1. AgPt5 (P4/mmm), (110) face, 3.9 Å film: DFT-HSE06 DOS within ~0.2 eV of EF 0.779 states/eV per atom